Computed values

rev-vdW-DF2 gives SiH2 adsorbed on Mo(321) (remark: some starts fell apart, so it may be short-lived) a shortest adsorbate-to-substrate Si–Mo bond distance of 2.53 Å, a shortest adsorbate-to-substrate H–Mo bond distance of 1.83 Å and a largest Si-H bond length inside the adsorbate of 1.75 Å.